Calculated properties

[LAK on r2SCAN geometries] amorphous In-Zn oxide (In:Zn = 5:1), O atom (bonded to 3 In and 1 Zn; 3.93 Å from the defect) at interstitial H (charge -1; as a hydroxyl; nearest metals Zn at 2.5 Å, In at 2.6 Å, In at 2.6 Å, In at 2.7 Å and In at 3.1 Å) (remark: such values missed their lab check; a learned potential made the glass; it may ionize in a larger cell; metals trap two of the electrons, and in HSE06 such forms are almost never as stable as charge +1; includes a lasting rearrangement of the glass): ¹⁷O quadrupole coupling C_Q (eQV_zz/h) = -1.81 MHz
[LAK on r2SCAN geometries] amorphous In-Ga-Zn-O (In:Ga:Zn = 3:2:1), O atom (bonded to 1 In and 2 Ga; to 2 In and 2 Ga without the defect; 2.29 Å from the defect) at an O vacancy (charge 0; the missing O was bonded to 1 In and 2 Ga; nearest metals Ga at 1.5 Å, In at 1.9 Å, Ga at 2.2 Å, Ga at 3.4 Å and Ga at 3.5 Å) (remark: such values missed their lab check; a learned potential made the glass): ¹⁷O quadrupole coupling C_Q (eQV_zz/h) = 5.33 MHz